First-principles data

monoclinic In2Ga2AlP5 [Cm, #8] / SevenNet-l3i5 (machine-learned potential) / average volume per atom: 22.9 Å3/atom
trigonal Mo4Cr2CN5 [P3m1, #156], -3.6% biaxial strain in the (0001) plane / r²SCAN / theoretical electronic band gap: 0.00 eV